Simulation summary

Calculations on Ga4ZnNi (No. 12) with DFT (LDA) yield an electronic DOS in a window of about ±0.2 eV centered on the Fermi energy of 0.315 states/eV per atom.
Calculations on neutral Cu at an interstitial site in MoWS4 (No. 187) (24-atom simulation cell, with respect to the elemental phases) with rev-vdW-DF2 yield a formation enthalpy of 1.51 eV.
With DFT (PBE), we obtain for ZnSiO3 (No. 12) a lattice parameter a of 17.50 Å, a unit-cell edge length b of 2.900 Å and a lattice parameter c of 5.442 Å.
Calculations on a (100) slab of PdK2As2 (No. 63) (9.9 Å thick layer) with DFT (r2SCAN) yield an E_vac − EF of 2.91 eV.
Calculations on W3AlMo2N6 (Cm) with optB88-vdW (remark: doubtful: it includes the strain energy of another functional's geometry) yield an E_mix (ref. WMoN2 and WAlN2, both Cm) of -4.028 meV atom⁻¹.
Calculations on a neutral Mo-on-Se antisite (site 3 of 6) in MoWSSe3 (No. 156) (36-atom simulation cell, with respect to the elemental phases) with rev-vdW-DF2 yield a formation enthalpy of 4.68 eV.
With HSE06@PBE, we obtain for a (10-10) slab of Zn2MgCd3O6 (No. 157) (5.1 Å thick layer) an E_vac − E_VBM of 7.11 eV.
Calculations on InZr3N4 (No. 221) with DFT (PBE) yield an atomic volume of 12.5 Å^3/atom.
Calculations on body-centered cubic Mo with DFT (PBE) yield an electronic DOS in a window of about ±0.4 eV centered on the Fermi energy of 0.656 states/eV per atom.
With optB88-vdW, we obtain for a neutral Hf self-interstitial in HfGe2 (No. 63) (30-atom cell, Ge-rich growth conditions) (remark: doubtful: it includes the strain energy of another functional's geometry) a formation enthalpy of 6.08 eV.
Calculations on a Ge-on-Si substitution (site 3 of 4) in PdPt3Si4 (No. 6) (1 out of 16) with DFT (PBEsol) yield a lattice parameter a of 5.576 Å, a unit-cell edge length b of 3.588 Å, a lattice parameter c of 5.954 Å, a ⟨d⟩ from the doped site to its 8 NNs of 2.643 Å and a ΔV_atom/V_atom of 0.598 %.
With PET-OMat-S (machine-learned potential), we obtain for a neutral Nb vacancy in NbZrC2 (No. 166) (28-atom simulation cell, with respect to the elemental phases) a formation enthalpy of 6.12 eV.
Calculations on a (11-20) slab of Pd2Ir2GeSi (No. 156) (8.2 Å thick layer) with DFT (PBE) yield an electronic DOS in a window of about ±0.2 eV centered on the Fermi energy of 0.671 states/eV per atom.
With hybrid DFT (HSE06), we obtain for a neutral N vacancy (site 2 of 4) in α-Ge3N4 (calculated in a cell of 28 atoms) a theoretical widest gap in the density of states around EF of 2.191 eV and a theoretical HOMO-LUMO gap of 0.000 eV.
With HSE06+D3(BJ), we obtain for the (110) surface of gamma-CuI (F-43m) (8.4 Å film) an electron affinity (EA) of 2.48 eV. In experiments on CuI (F-43m), the electron affinity is 2.1 eV.
With RPBE, we obtain for a neutral Al vacancy (site 3 of 3) in AlGaSb2 (No. 156) (calculated in a cell of 36 atoms) a highest spin moment of any atom of 0.096 μB.
With DFT (LDA), we obtain for a Sb-on-As substitution in Ga2NAs (No. 160) (1 out of 7) an electronic DOS in a window of about ±0.4 eV centered on the Fermi energy of 0.171 states/eV per atom.
With DFT (LDA), we obtain for Nb4Zr3HfN8 (No. 187) an electronic DOS in a window of about ±0.4 eV centered on the Fermi energy of 0.379 states/eV per atom.
With DFT (PBEsol), we obtain for an atomically thin sheet of Mo3SeS5 (remark: doubtful) an E_vac − E_VBM of 5.70 eV.
Calculations on Ti2SeS2Te (No. 156) with DFT (LDA) yield an atomic volume of 20.7 Å^3/atom.
With PBE+D3(BJ), we obtain for a P-on-S substitution (site 1 of 3) in Mo2S3Se (No. 164) (1 out of 18) a substitution energy E_sub of 1.74 eV.
Calculations on chalcopyrite SnZnP2 (No. 122) with PBE+D3(BJ) yield a theoretical band gap Eg of 0.98 eV. As measured, SnZnP2 (I-42d) has a band gap of 1.66 eV (chalcopyrite, at Γ).
Calculations on MoHfGaAlO8 (No. 8) with WC (remark: doubtful: it includes the strain energy of another functional's geometry) yield an E_mix (ref. Ga2HfMoO8 and Al2HfMoO8, both Cm) of 4.591 meV atom⁻¹.
Calculations on a (010) slab of AlIn3P4 (No. 8) (6.2 Å thick layer) with r2SCAN+rVV10 (remark: doubtful: it includes the strain energy of another functional's geometry) yield a surface formation energy of 0.94 J/m².
With MACE-MPA-0 (machine-learned potential), we obtain for a (010) slab of M'-TaYO4 (10.8 Å thick layer) a surface formation energy of 0.60 J/m².
Calculations on a (11-20) slab of Sn5SSe4 (No. 166) (8.4 Å thick layer) with DFT (PBEsol) yield a surface formation energy of 0.31 J/m².
With PET-OMat-S+D3(BJ) (machine-learned potential), we obtain for a neutral Ga-on-Te antisite (next to 3 In) in GaInTe2 (No. 187) (32-atom simulation cell, with respect to the elemental phases) a formation enthalpy of 2.12 eV.
With DFT (LDA), we obtain for an atomically thin sheet of GaInSeTe (No. 160) (1 monolayer) a theoretical direct band gap of 1.614 eV.
With r2SCAN+D3(BJ), we obtain for a (11-20) slab of Ba2Ag2PBi (No. 187) (9.4 Å thick layer) an E_vac − E_VBM of 3.64 eV.
Calculations on the (110) surface of half-Heusler YNiBi (F-43m) (13.5 Å film) with PW91 (remark: doubtful: it includes the strain energy of another functional's geometry) yield a surface formation energy of 1.09 J/m².
Calculations on a neutral Ti vacancy in osbornite (TiN) (calculated in a cell of 32 atoms) with DFT (PBE) yield an electronic DOS in a window of about ±0.4 eV centered on the Fermi energy of 0.419 states/eV per atom.
With DFT (LDA), we obtain for the (10-10) surface of NiAs-type CrSb (P63/mmc) (6.7 Å film) a surface formation energy of 1.41 J/m².